First-principles data

- C (carbon) (Fd$\bar{3}$m, #227), (111) face, hydrogen-terminated film, 16.4 Å thick: rev-vdW-DF2 E$_{vac}$ − E$_{VBM}$ 3.8 eV
- MnPtSb (F-43m), (110) surface, 8.7 Å film: GGA-PBEsol average DOS within approximately ±0.2 eV of the Fermi level 0.352 states/eV per atom, spin polarization around the Fermi energy 55.31 %, highest spin moment of any atom 3.912 μB
- Si$_{3}$H (P$\bar{3}$m1, #164): DFT-LDA average volume per atom 17 A^3/atom
- AlBN$_{2}$, 2D sheet: HSE06 hybrid DFT computed band gap 4.5 eV
- Nb4AsP3 (C2), neutral As-on-Nb antisite (site 2 of 3), 32-atom cell: r²SCAN+D3(BJ) average DOS within approximately ±0.4 eV of the Fermi level 0.344 states/eV per atom
- GaAlNP (Pmm2, #25): DFT-LDA (remark: doubtful) average DOS within approximately ±0.4 eV of the Fermi level 0.049 states/eV per atom
- (11$\bar{2}$0) α-nickel(II) sulfide surface, thickness t = 5.1 Å: GGA-PBE average DOS within approximately ±0.4 eV of the Fermi level 0.838 states/eV per atom
- InAl4P5 (Cm), neutral Al vacancy (site 1 of 4), 30-atom cell: GGA-PBE average outward breathing displacement of the defect's nearest neighbours -0.074 Å, greatest distance moved by any host atom 0.418 Å